First-principles data

r²SCAN on HSE06 geometries run on alpha-Al2O3, As at the O position (As_O), charge 0, spin 1/2, about C2 symmetry, nucleus: Al with 6 O at 1.86 to 1.97 Å, 4.72 Å from the atom with the most spin, mean of 2 alike finished: aluminum-27 nuclear quadrupole coupling eQV_zz/h = 1.80 MHz, Voronoi atomic spin population ρ = 0.006 electrons